DFT results

According to r²SCAN+rVV10 with HSE06 band edges, LiGa(111) (Fd-3m) on top of CaUO4(01-12) (R-3m) (remark: this method failed a lab check: a barrier's change between two metals on one substrate) has a Schottky barrier height for electrons of 0.47 eV and a Schottky barrier height for holes of 3.11 eV.

According to r²SCAN with HSE06 band edges, WIr3 on AlN(000-1) (remark: this method failed its lab check) has a Schottky barrier height for electrons of 2.42 eV and a Schottky barrier height for holes of 3.19 eV.